First-principles data

formula & space group & case & method & remark & result \\
\hline
hexagonal CoTiAl$_{6}$ & P$\bar{6}$m2 & - & r²SCAN & - & density 3.582 g cm⁻³; mean nearest-neighbour distance 2.502 Å; lattice constant a 4.213 Å; c lattice constant 8.101 Å; average nearest-neighbor distance at the 11-coordinate Ti site 2.730 Å \\
monoclinic Rb$_{2}$PbBr$_{4}$ & C2/m & - & HSE06 & doubtful: it relaxed to a cell whose proportions differ from the given one's by over 8% & calculated VBM–CBM gap 3.76 eV \\
Cs2CrF2I4 & I4/mmm & - & PET-OMat-S (machine-learned potential) & - & V/N 39.7 A^3/atom \\
monoclinic Fe$_{3}$Co$_{2}$Ni$_{7}$ & C2 & +2% (001) biaxial strain, out-of-plane dimension fixed & PBEsol & - & magnetic moment 1.33 μB/atom \\
CaZnSSe & P63mc & - & SCAN & - & V/N 26.8 A^3/atom \\
La4SnPTe2 & P2/m & - & r²SCAN & - & formation energy -1.65 eV/atom \\
tetragonal Ti$_{2}$MnNi$_{2}$CoAl$_{2}$ & P$\bar{4}$m2 & - & r²SCAN & - & calculated VBM–CBM gap 0.00 eV \\
tetragonal Cu$_{3}$AlS$_{4}$ & I$\bar{4}$2m & - & OFR2 & doubtful: it includes the strain energy of another functional's geometry & formation energy -0.59 eV/atom \\
V5Al & C2/m & on the lattice of Cr5Al & r²SCAN & - & density of states within about 0.2 eV of the Fermi energy 1.229 states/eV per atom \\
thiourea (CH4N2S) phase VI & Pnma & - & r2SCAN+D3(BJ) & - & calculated VBM–CBM gap 3.70 eV \\
B2 plutonium monoselenide & - & - & WC & - & magnetic moment 2.96 μB/atom \\
tetragonal AgRuNi$_{2}$C & P4/mmm & - & PBEsol & - & formation energy 0.22 eV/atom \\
monoclinic Zn$_{3}$SeTe$_{2}$ & C2/c & - & r²SCAN & - & formation energy -0.33 eV/atom \\
cubic VCu & Pm$\bar{3}$m & - & rev-vdW-DF2 & - & calculated VBM–CBM gap 0.00 eV \\
orthorhombic Ni$_{3}$Au$_{2}$AgGa$_{2}$ & Amm2 & - & PET-OMat-S (machine-learned potential) & without LO-TO splitting & maximum zone-center phonon frequency (no LO-TO splitting) 220 cm⁻¹ \\
trigonal Tm$_{2}$O$_{2}$Se (thulium oxyselenide) & P$\bar{3}$m1 & - & r²SCAN & doubtful: it includes the strain energy of another functional's geometry & formation energy -3.25 eV/atom \\